Q: What does r2SCAN with a full core hole give for an O atom (neighbours In at 2.08 Å (which has 4 O), In at 2.18 Å (5 O), In at 2.28 Å (6 O), In at 2.33 Å (5 O); 2.65 Å from the defect) at an O vacancy (charge +2; the missing O was bonded to 3 In and 1 Ga; nearest metals In at 1.7 Å, Ga at 2.5 Å, In at 2.5 Å, In at 2.6 Å and Zn at 3.0 Å) in low-density a-InGaZnO4 (ρ = 5.53 g/cm³) (remark: such values missed their lab check; a learned potential made the glass; includes a lasting rearrangement of the glass)?
A: The E_onset(with defect) − E_onset(without defect) for the same atom's O K-edge absorption is 0.37 eV and the E_centroid(with defect) − E_centroid(without defect) for the same atom's O K-edge absorption is -0.10 eV.